First-principles data

TiCr2Ga6 in C222 / SevenNet-l3i5 (machine-learned potential) / formation energy from the elements -0.17 eV per atom
CdSnO2 in P4mm, No. 99 / LDA / formation energy from the elements -1.22 eV per atom
Sn3SiO8 in Immm, No. 71 / r2SCAN / formation energy from the elements -2.06 eV per atom
Hg2GeSe4 in I-4, No. 82 / PET-OMAD-S (machine-learned potential) / formation energy from the elements -0.24 eV per atom
Sr2TiHfO6 in P4/mmm, No. 123 / PBEsol / formation energy from the elements -3.36 eV per atom
CsV2P2 in I4/mmm, No. 139 / PET-OMat-S (machine-learned potential) / formation energy from the elements -0.53 eV per atom
InGa2As3 in P3m1, No. 156 / rSCAN / formation energy from the elements -0.41 eV per atom
MoNi in P-6m2, No. 187 / PET-OMat-S (machine-learned potential) / formation energy from the elements 0.15 eV per atom